Simulation summary

Within LDA, Ti2HfMo2 [R-3m] (on the lattice of Ti2TaMo2) is found to have a near-Fermi-level density of states (DOS, window half-width ≈ 0.2 eV) of 1.234 states/eV per atom.
Within HSE06, Hf₄InN₄ [I4/m, tetragonal] is found to have a near-Fermi-level density of states (DOS, window half-width ≈ 0.2 eV) of 0.303 states/eV per atom.
Pt3IrSi2 [P-4m2] was studied in OFR2, where its near-Fermi-level density of states (DOS, window half-width ≈ 0.2 eV) equals 0.149 states/eV per atom.
Within LDA, RhIrCoW [I4̄m2, tetragonal] is found to have a near-Fermi-level density of states (DOS, window half-width ≈ 0.2 eV) of 0.867 states/eV per atom, an average Fermi velocity of 3.367 10⁵ m/s, a spin polarization near the Fermi level of -21.64 % and a largest single-site spin moment (m_max) of 1.250 Bohr magnetons.